| Formula | Case | Functional | Remark | Result |
|---|---|---|---|---|
| interstitial O near the a-Al2O3/a-SiO2 interface | depth 5.6 Å in amorphous SiO2 measured from interface 1, bonds to 1 O and 1 Si in the +1 charge state and to 2 Si in the -2 state | r²SCAN | one site in one model; a metastable level in HSE06; not converged with the cell's size; the same calculation in HSE06 missed its lab check | trap energy E_T − E_V for the 0/-1 transition, with respect to the a-Al2O3 valence band 2.75 eV; trap energy E_T − E_V for the -1/-2 transition, with respect to the a-Al2O3 valence band 2.12 eV |
| vacancy on the Si site near the Al2O3-on-4H-SiC(0001) interface | 3.3 Å inside 4H-SiC from interface 1, where its Si face (0001) meets Al2O3, site bonded to 4 C | HSE | one site in one model; a metastable level; the defect moves or rebonds away from this site; this method missed its lab check | trap energy E_T − E_V for the 0/-1 transition, with respect to the a-Al2O3 valence band 3.65 eV; separation between the amorphous Al2O3 conduction-band edge and the 0/-1 trap level, E_C − E_t 1.79 eV |